Simulation summary

[r2SCAN+SOC] BaZn2Al (space group R-3m), (11-20) surface, 8.8 Å film: WF = 3.2 eV
[r²SCAN] Co2La2O5 (space group C2/c): magnetization M = 0.4 Bohr magnetons per atom
[r²SCAN] ordered Mo2.5W0.5Ir2Ni (space group Cm): formation energy = 0.0 eV/atom
[r²SCAN] ordered Cd0.4Zn0.6S0.6Se0.4 (space group Cm), neutral vacancy on the sulfur sublattice (next to 1 Cd and 3 Zn), 30-atom cell, from the pure elements: formation energy E_f = 3.5 eV
[HSE] Ga2GeTe (space group I-42d), (110) surface, 4.2 Å film: mean distance to the closest neighbouring atom = 2.495 angstrom, vertical distance between the film's topmost and bottommost nuclei = 3.000 angstrom, shortest interatomic distance = 2.448 angstrom
[HSE] TaLi2O3 (010) surface (space group C2/m), 4.4 Å film: ionization energy = 5.3 eV
[HISS] Sn3TaS4Se4 (space group Pm), free-standing 2D crystal, 2 layers (remark: doubtful): WF = 5.5 eV
[r²SCAN] MoW5Ta6 (space group Immm): lowest zone-centre optic mode frequency (negative when imaginary) = 117.3 cm⁻¹
[optB88-vdW] Cs2RuF2Br4 (space group I4/mmm): largest single-site spin moment (m_max) = 1.466 μB
[DFT-LDA] NiZrGe half-Heusler, phosphorus dopant on a germanium site, 1 in 8 (remark: doubtful: it includes the strain energy of another functional's geometry): energy of substitution = -0.3 eV
[HSE] In2Pd9Y (space group P4/mmm), neutral yttrium antisite on the indium site, 24-atom cell: density of states N(E) averaged over approximately E_F ± 0.4 eV = 0.348 states/eV per atom
[HISS] Cu2O3 (space group Fdd2), (010) surface, 5.9 Å film: electron affinity (EA) = 6.5 eV
[GGA-PBEsol] ScRhCoSi2 (space group I-4m2), (100) surface, 3.8 Å film: surface energy per unit area = 2.2 J m⁻²
[HSE] Ta2Fe3Ga (space group P63/mmc), (10-10) surface, 12.5 Å film: WF = 4.3 eV
[MACE-MPA-0 (machine-learned potential)] Ca6Mg2O (space group Fm-3m): longitudinal sound velocity v_l (polycrystalline) = 4.915 km s⁻¹, polycrystalline shear wave velocity = 2.622 km s⁻¹, θ_D^el = 279.2 K
[r2SCAN+rVV10] Ni8PtCa3 (space group R-3m), barium dopant on a calcium site (20-fold site), 1 in 9: density of states N(E) averaged over approximately E_F ± 0.4 eV = 0.833 states/eV per atom, spin polarisation in the vicinity of the Fermi level = -50.62 %, net magnetic moment of the simulation cell (spin only) = 9.208 μB, largest single-site spin moment (m_max) = 0.512 μB
[HSE06+D3(BJ)] TaHfS2Se2 (space group P3m1), neutral selenium antisite on the sulfur site (next to 3 Ta), 24-atom cell: density of states N(E) averaged over approximately E_F ± 0.4 eV = 0.283 states/eV per atom
[GGA-PBEsol] Cu4Ti3Ge2 (10-10) surface (space group P-62m), 10.6 Å film: WF = 3.7 eV
[GGA-PBEsol] Ir5CrV4 (space group P4/mmm) (remark: without LO-TO splitting): highest optical phonon frequency at Γ = 301 cm⁻¹
[r2SCAN+rVV10] SnBi2FeO6 (010) surface (space group P2_1/c), 9.0 Å film: magnetization M = 0.4 Bohr magnetons per atom
[r²SCAN] Sn2V5Ti (space group P-4m2), neutral vacancy on the titanium sublattice, 32-atom cell, from the pure elements: formation energy E_f = 2.2 eV
[SevenNet-0 (machine-learned potential)] Ga2NiBa (space group R-3m): average volume per atom = 23 Å³/atom
[SevenNet-0 (machine-learned potential)] Ni2ZrMg (space group Amm2): formation energy = -0.3 eV/atom
[MACE-MPA-0 (machine-learned potential)] HfTiCN (space group Pmm2), neutral hafnium antisite on the titanium site (next to 4 C and 2 N), 32-atom cell, from the pure elements: formation energy E_f = -0.3 eV
[r²SCAN] ordered Mg0.5Zn0.5Sc (110) surface (space group Fm-3m), 7.3 Å film: surface energy per unit area = 1.2 J m⁻²
[mBEEF] Y4PtSe2S (space group P2/m), La substituting for Y (next to 2 Pt, 1 S and 3 Se), 1 in 16 (remark: doubtful: it includes the strain energy of another functional's geometry): energy of substitution = -0.1 eV
[GGA-PBEsol] VTi (space group P4/nmm): K_0 = 143 GPa
[GGA-PBEsol] Ir2NiO6 (space group P42/mnm), (100) surface, 6.6 Å film (remark: doubtful): WF = 6.4 eV
[GGA-PBEsol] HgAg2Pd4Ta2 (space group Cm): density = 13.94 g/cc, mean distance to the closest neighbouring atom = 2.753 angstrom, lattice parameter along the a axis = 8.781 angstrom, length of lattice vector b = 3.916 angstrom, c-axis lattice parameter = 8.681 angstrom, interaxial angle β in the conventional cell = 106.1 deg
[r²SCAN] ordered Cd0.125Zn0.875Se0.125Te0.875 (space group Pm), neutral zinc antisite on the tellurium site (site 6 of 7), 32-atom cell, from the pure elements: formation energy E_f = 3.2 eV
[DFT-LDA] GaPu3 (311) surface (space group Pm-3m), 6.7 Å film (remark: not the ground state): density of states N(E) averaged over approximately E_F ± 0.2 eV = 4.041 states/eV per atom, spin polarisation in the vicinity of the Fermi level = 72.64 %, largest single-site spin moment (m_max) = 5.167 μB
[HSE] ordered Sr1.5Ca1.5Sn5 (space group C2): calculated band-gap energy = 0.0 eV